First-principles data

r2SCAN predicts that YPdScSe3 [Cmcm] has an yttrium 4d occupation number per atom of 1.8, a palladium 4d occupation number per atom of 9.3, a DOS-weighted average of E − E_VBM over occupied Pd 4d states of -2.78 eV, a scandium 3d occupation number per atom of 1.7, a DOS-weighted average of E − E_VBM over occupied Sc 3d states of -3.16 eV and a selenium 4p occupation number per atom of 4.7. r2SCAN gives monoclinic Pt8Zn2Si [C2/m] a platinum 5d occupation number per atom of 9.1, an occupied Pt 5d band centre relative to EF of -3.21 eV, a zinc 3d occupation number per atom of 10, an occupied Zn 3d band centre relative to EF of -7.08 eV, a silicon 3p occupation number per atom of 2.7 and an occupied Si 3p band centre relative to EF of -5.43 eV. r2SCAN+rVV10 gives Ba2In5P5 [Pnma] a barium 5p occupation number per atom of 6.0, a DOS-weighted average of E − E_VBM over occupied Ba 5p states of -13.95 eV, an indium 5s occupation number per atom of 1.1, a DOS-weighted average of E − E_VBM over occupied In 5s states of -6.15 eV, an indium 5p occupation number per atom of 1.8 and a phosphorus 3p occupation number per atom of 4.1. r2SCAN predicts that rhombohedral Tl6PuO12 [R-3] has a plutonium 5f occupation number per atom of 4.7, an occupied Pu 5f band centre relative to EF of -3.16 eV, an oxygen 2p occupation number per atom of 4.7 and an occupied O 2p band centre relative to EF of -3.74 eV. r2SCAN predicts that orthorhombic Cr2MnGeN [Pmm2] has a germanium 4p occupation number per atom of 3.3, an occupied Ge 4p band centre relative to EF of -3.57 eV, a nitrogen 2p occupation number per atom of 4.3 and an occupied N 2p band centre relative to EF of -5.90 eV. r2SCAN+U predicts that triclinic LuFe2O4 [P1] has a lutetium 5d occupation number per atom of 1.2, a DOS-weighted average of E − E_VBM over occupied Lu 5d states of -4.62 eV, a lutetium 4f occupation number per atom of 14, a DOS-weighted average of E − E_VBM over occupied Lu 4f states of -3.56 eV, an iron 3d occupation number per atom of 5.9 and a DOS-weighted average of E − E_VBM over occupied Fe 3d states of -5.29 eV. r2SCAN gives orthorhombic PdAg2Au3 [Fddd] a palladium 4d occupation number per atom of 9.5, an occupied Pd 4d band centre relative to EF of -2.04 eV, a silver 4d occupation number per atom of 9.9, an occupied Ag 4d band centre relative to EF of -4.48 eV, a gold 5d occupation number per atom of 9.8 and an occupied Au 5d band centre relative to EF of -4.23 eV. r2SCAN+rVV10 predicts that monoclinic Ba6Bi2SbP [P21/c] has an antimony 5s occupation number per atom of 1.8, a DOS-weighted average of E − E_VBM over occupied Sb 5s states of -7.42 eV, an antimony 5p occupation number per atom of 5.0, a DOS-weighted average of E − E_VBM over occupied Sb 5p states of -0.62 eV, a phosphorus 3p occupation number per atom of 5.0 and a DOS-weighted average of E − E_VBM over occupied P 3p states of -0.87 eV. r2SCAN gives orthorhombic PbBi2Ta2O9 [Cmcm] a lead 6s occupation number per atom of 1.9, a DOS-weighted average of E − E_VBM over occupied Pb 6s states of -5.19 eV, a lead 6p occupation number per atom of 0.8, a DOS-weighted average of E − E_VBM over occupied Pb 6p states of -3.56 eV, a bismuth 6s occupation number per atom of 1.8 and a DOS-weighted average of E − E_VBM over occupied Bi 6s states of -8.52 eV. r2SCAN predicts that tetragonal HfZr2Co2 [P4/mbm] has a hafnium 5d occupation number per atom of 3.0, an occupied Hf 5d band centre relative to EF of -1.82 eV, a zirconium 4d occupation number per atom of 3.2, an occupied Zr 4d band centre relative to EF of -2.07 eV, a cobalt 3d occupation number per atom of 7.8 and an occupied Co 3d band centre relative to EF of -2.05 eV. r2SCAN predicts that trigonal Ba3Y2OsO9 [P-3m1] has a barium 5p occupation number per atom of 5.9, an occupied Ba 5p band centre relative to EF of -12.11 eV, an yttrium 4d occupation number per atom of 1.3, an occupied Y 4d band centre relative to EF of -3.00 eV, an osmium 5d occupation number per atom of 5.0 and an occupied Os 5d band centre relative to EF of -5.35 eV. r2SCAN+rVV10 predicts that tetragonal Ni5AlTe2 [I4/mmm] has a nickel 3d occupation number per atom of 8.9, an occupied Ni 3d band centre relative to EF of -2.08 eV, an aluminum 3p occupation number per atom of 2.5, an occupied Al 3p band centre relative to EF of -4.20 eV, a tellurium 5s occupation number per atom of 1.9 and an occupied Te 5s band centre relative to EF of -11.93 eV. r2SCAN gives cubic LaYMgAg [F-43m] a silver 4d occupation number per atom of 9.7 and an occupied Ag 4d band centre relative to EF of -4.83 eV. r2SCAN gives orthorhombic Zr4RhAg [Cmmm] a zirconium 4d occupation number per atom of 3.1, an occupied Zr 4d band centre relative to EF of -1.64 eV, a rhodium 4d occupation number per atom of 8.3, an occupied Rh 4d band centre relative to EF of -2.83 eV, a silver 4d occupation number per atom of 9.7 and an occupied Ag 4d band centre relative to EF of -5.75 eV. r2SCAN gives orthorhombic Ti8FeSi2 [Immm] a titanium 3d occupation number per atom of 3.0, an occupied Ti 3d band centre relative to EF of -1.64 eV, an iron 3d occupation number per atom of 6.9, an occupied Fe 3d band centre relative to EF of -2.26 eV, a silicon 3p occupation number per atom of 3.3 and an occupied Si 3p band centre relative to EF of -3.41 eV. r2SCAN gives Gd2Ni12As7 [P-6] a gadolinium 5d occupation number per atom of 2.5, a gadolinium 4f occupation number per atom of 7.1, an occupied Gd 4f band centre relative to EF of -5.28 eV, a nickel 3d occupation number per atom of 8.9, an occupied Ni 3d band centre relative to EF of -2.10 eV and an arsenic 4s occupation number per atom of 1.6. r2SCAN+rVV10 gives Zr3Bi2Sb [Cmcm] a zirconium 4d occupation number per atom of 3.1, an occupied Zr 4d band centre relative to EF of -1.71 eV, a bismuth 6s occupation number per atom of 1.7, an occupied Bi 6s band centre relative to EF of -11.07 eV, a bismuth 6p occupation number per atom of 3.4 and an occupied Bi 6p band centre relative to EF of -2.83 eV. r2SCAN predicts that tetragonal Ti2Pt9Zn [P4/mmm] has a titanium 3d occupation number per atom of 2.8, an occupied Ti 3d band centre relative to EF of -3.09 eV, a platinum 5d occupation number per atom of 9.0, an occupied Pt 5d band centre relative to EF of -3.69 eV, a zinc 3d occupation number per atom of 10 and an occupied Zn 3d band centre relative to EF of -7.12 eV. r2SCAN gives monoclinic Na2ZnPt2O6 [C2/m] a zinc 3d occupation number per atom of 9.9, a DOS-weighted average of E − E_VBM over occupied Zn 3d states of -4.43 eV, a platinum 5d occupation number per atom of 7.7, a DOS-weighted average of E − E_VBM over occupied Pt 5d states of -3.38 eV, an oxygen 2p occupation number per atom of 5.0 and a DOS-weighted average of E − E_VBM over occupied O 2p states of -3.36 eV. r2SCAN gives K3Tb2DyO6 [C2/m] an oxygen 2p occupation number per atom of 5.0 and a DOS-weighted average of E − E_VBM over occupied O 2p states of -1.05 eV. r2SCAN+rVV10 predicts that orthorhombic Sr2Ge2Bi [Cmmm] has a germanium 4s occupation number per atom of 1.5, an occupied Ge 4s band centre relative to EF of -8.54 eV, a germanium 4p occupation number per atom of 3.2, an occupied Ge 4p band centre relative to EF of -2.69 eV, a bismuth 6s occupation number per atom of 1.8 and an occupied Bi 6s band centre relative to EF of -10.76 eV. r2SCAN+rVV10 gives monoclinic (NO2)BF4 [P21/c] a boron 2p occupation number per atom of 0.8, a DOS-weighted average of E − E_VBM over occupied B 2p states of -3.91 eV, a nitrogen 2p occupation number per atom of 2.2, a DOS-weighted average of E − E_VBM over occupied N 2p states of -9.45 eV, an oxygen 2p occupation number per atom of 3.9 and a DOS-weighted average of E − E_VBM over occupied O 2p states of -6.33 eV. r2SCAN gives hexagonal LaZn2Al3 [P6/mmm] a lanthanum 5d occupation number per atom of 2.5, an occupied La 5d band centre relative to EF of -2.41 eV, a lanthanum 4f occupation number per atom of 0.2, an occupied La 4f band centre relative to EF of -1.27 eV, a zinc 3d occupation number per atom of 9.9 and an occupied Zn 3d band centre relative to EF of -8.02 eV. r2SCAN+rVV10 gives triclinic Ag3Ru(NH3)6(CN)6·2H2O [P-1] an oxygen 2p occupation number per atom of 5.0, a DOS-weighted average of E − E_VBM over occupied O 2p states of -4.77 eV, a nitrogen 2p occupation number per atom of 4.0, a DOS-weighted average of E − E_VBM over occupied N 2p states of -5.01 eV, a hydrogen 1s occupation number per atom of 0.4 and a DOS-weighted average of E − E_VBM over occupied H 1s states of -7.59 eV.